Simulation summary

compound; system; functional; remark; ΔE_seg(Ti) referenced to the slab centre (favourable if < 0) [eV per Ti]
unsupported 6-cation-layer HfO₂ (1̄11) slab cleaved from the monoclinic P21/c phase; bare, doped with 1 Ti for Hf per 44 Å² cell, dopants in the second cation layer; PBEsol on r²SCAN+rVV10 geometries; the same calculation in r2SCAN+rVV10 missed its lab check; 0.017
isolated slab with 6 metal-atom layers built from bulk P42/nmc Hf₀.₅Zr₀.₅O₂ in the (101) orientation; indexed on a 3.6 × 3.6 × 5.2 Å cell, Hf and Zr in alternate planes, bare, doped with 1 Ti for Hf per 45 Å² cell, dopants in the outermost cation layer; one-shot HSE06 on r²SCAN+rVV10 orbitals and geometries; "the same calculation in r2SCAN+rVV10 missed its lab check; the doped film is only metastable"; -0.153